Simulation summary

Formula, Symmetry, Method, Remark, Enthalpy of formation [eV/atom]
Sc2C, Fd-3m, DFT-LDA, doubtful: it includes the strain energy of another functional's geometry, -0.5